Simulation summary

Compound & Case & Functional & Remark & CTL (+1/0) relative to the m-HfO$_{2}$ VBM [eV] \\
\hline
an O vacancy with added H near the interface of monoclinic HfO2(001) on amorphous SiO2 & 2.5 Å into the monoclinic HfO2 from interface 1 & TASK & one site in one model; a metastable level in HSE06; a nearby site is lower; a lower state of another sort isn't counted; the same calculation in HSE06 missed its lab check & 4.41 \\